Q: What does r2SCAN+rVV10 give for lithium antimonide (110) covered by Ba3SnO(110)?
A: The shortest interfacial contact distance is 2.89 Å and the potential step due to the interface dipole is -1.56 eV.

Q: What does r2SCAN+rVV10 give for molybdenum diselenide (0001) covered by TiAlN2(001) [rock salt (100)]?
A: The shortest interfacial contact distance is 2.73 Å and the potential step due to the interface dipole is -2.78 eV.

Task: estimate the r2SCAN+rVV10 result for barium orthoplumbate (001) covered by chromium monoboride (010).
Answer: shortest interfacial contact distance 1.69 Å and potential step due to the interface dipole 2.09 eV

Task: estimate the r2SCAN+rVV10 result for cuprous oxide (110) covered by potassium telluride (110), coincidence cell 2.
Answer: shortest interfacial contact distance 2.48 Å

Q: What does r2SCAN+rVV10 give for barium germanate (001) covered by scandium monosulfide (100)?
A: The shortest interfacial contact distance is 2.12 Å and the potential step due to the interface dipole is 1.50 eV.

Task: estimate the r2SCAN+rVV10 result for strontium metaantimonate (11-20) covered by Nb6C5(11-1).
Answer: shortest interfacial contact distance 2.05 Å and potential step due to the interface dipole -1.09 eV

Task: estimate the r2SCAN+rVV10 result for GST(0001) covered by vanadium nitride (100).
Answer: shortest interfacial contact distance 3.09 Å and potential step due to the interface dipole -0.525 eV

Q: What does r2SCAN+rVV10 give for boron arsenide (110) covered by iridium(110)?
A: The shortest interfacial contact distance is 2.03 Å and the potential step due to the interface dipole is 0.00484 eV.

Task: estimate the r2SCAN+rVV10 result for Cmcm HfSi2(010) on R-3c Al2O3(11-23).
Answer: shortest interfacial contact distance 2.14 Å and potential step due to the interface dipole 0.791 eV

Task: estimate the r2SCAN+rVV10 result for arsenic triselenide (010) covered by molybdenum disilicide (101), coincidence cell 2.
Answer: shortest interfacial contact distance 2.27 Å and potential step due to the interface dipole 0.322 eV

Q: What does r2SCAN+rVV10 give for SrTiN2(001) covered by ruthenium(10-10)?
A: The shortest interfacial contact distance is 2.02 Å and the potential step due to the interface dipole is 3.32 eV.

Task: estimate the r2SCAN+rVV10 result for t-ZrO2(101) covered by aluminum(111), coincidence cell 2.
Answer: shortest interfacial contact distance 1.85 Å and potential step due to the interface dipole 0.193 eV

Q: What does r2SCAN+rVV10 give for thallium antimony telluride (10-14) covered by scandium trialuminide (100)?
A: The shortest interfacial contact distance is 2.56 Å and the potential step due to the interface dipole is -0.313 eV.

Q: What does r2SCAN+rVV10 give for P42/mnm IrO2(100) on Pmc21 AlGaN2(100) [wurtzite (11-20)]?
A: The shortest interfacial contact distance is 1.51 Å and the potential step due to the interface dipole is 1.60 eV.

Task: estimate the r2SCAN+rVV10 result for calcium sulfide (100) covered by dysprosium(10-10).
Answer: shortest interfacial contact distance 2.76 Å and potential step due to the interface dipole 1.30 eV

Q: What does r2SCAN+rVV10 give for indium nitride (10-10) covered by silver(100), coincidence cell 2?
A: The shortest interfacial contact distance is 2.23 Å and the potential step due to the interface dipole is -0.474 eV.